First-principles data

r²SCAN+U run on KV6O11 (P21) finished: effective density of valence states at 300 K = 1.8e+20 per cm³, distance to the next valence band of its spin = 0.00 eV, distance to the valence top of the other spin = 2.19 eV
r2SCAN run on Ti2Pd3Au4 (C2/m) finished: formation energy = -0.5 eV per atom
r2SCAN run on Hf3Zr3PtBi2 (P-62m) finished: states at the Fermi level = 0.56 per eV per atom
r2SCAN run on cubic Ba₆Ni₂₅S₂₇ (Pm3̄m) finished: field gradient Vzz (Ba) = -3.11 ×10²¹ V/m², field gradient's asymmetry (Ba) = 0.00, quadrupole coupling size (Ba) = 17.7 MHz, highest NQR line (Ba) = 8.86 MHz
r2SCAN run on orthorhombic Nb₄VB₆ (Cmmm) finished: volume = 10 Å³ per atom
r2SCAN run on Mg4In2Ga3 (C2/m) finished: shear modulus = 12.5 GPa, Young's modulus = 34.7 GPa, Poisson ratio = 0.39, density = 4.83 g/cm³, hydrostatic bulk modulus = 50.1 GPa, universal anisotropy index = 1.1
r²SCAN+rVV10 run on tetragonal Ba₅OSe₄ (I4) finished: electron density of states mass = 0.76 m_e, effective density of conduction states at 300 K = 1.7e+19 per cm³, distance to the next conduction band = 0.35 eV, hole mass = 0.97 m_e, hole density of states mass = 2.5 m_e, effective density of valence states at 300 K = 9.9e+19 per cm³
r2SCAN run on tetragonal Ce₂NiO₂Se₂ (P4̄m2) finished: electrons per atom (filled shells, Ce 5d) = 1.4, band centre from the Fermi level (filled shells, Ce 5d) = -4.26 eV, electrons per atom (filled shells, Ce 4f) = 1.1, band centre from the Fermi level (filled shells, Ce 4f) = -1.12 eV, electrons per atom (filled shells, Ni 3d) = 8.8, band centre from the Fermi level (filled shells, Ni 3d) = -1.88 eV
r2SCAN run on Ca2Pt3As (R-3m) finished: interband ε2 (3 eV) = 9.0, interband ε2 (5 eV) = 4.9
r2SCAN run on orthorhombic Ca₃Mg₂In (Cmmm) finished: interband ε2 (0.5 eV) = 54, interband ε2 (0.75 eV) = 18, interband ε2 (1 eV) = 6.6, interband ε2 (1.25 eV) = 7.2, interband ε2 (1.5 eV) = 10, interband ε2 (2 eV) = 15
r2SCAN run on tetragonal La₂Pd₃P₄ (P4̄m2) finished: plasma frequency = 3.38 eV, rms Fermi velocity = 4.89 ×10⁵ m/s, resistivity times mean free path = 22.8 ×10⁻¹⁶ Ω m², lowest plasma frequency = 2.19 eV, highest plasma frequency = 3.84 eV, resistivity times mean free path along best axis = 18.3 ×10⁻¹⁶ Ω m²
r2SCAN run on monoclinic Hf₂Fe₂Ge₂C (C2/m) finished: calculated band gap = 0.0 eV